crystal & symmetry & method & elastic constant C33 [GPa] & elastic constant C44 [GPa] & elastic constant C66 [GPa] \\
\hline
rock-salt LaTe & Fm-3m & LAK & 127 & 8.9 & 8.9 \\